Computed values

| Compound | Symmetry | Case | measured | Theory | Surface energy [J/m²] |
|---|---|---|---|---|---|
| rock-salt KCl | Fm-3m | (110) surface, 8.8 Å film | KCl (Fm-3m): mean surface energy 0.11 J/m² (298 K) | LDA | 0.39 |
| WGeSi | C2/m | (100) surface, 12.4 Å film | - | PET-OMAD-S (machine-learned potential) | 2.10 |
| delta1-molybdenum mononitride | - | (11-20) face, 5.7 Å thick film | - | PBEsol | 2.21 |
| MgSc2GeO6 | P21/c, #14 | (0 1 0) face, 5.3 Å thick film | - | PET-OMAD-S (machine-learned potential) | 1.36 |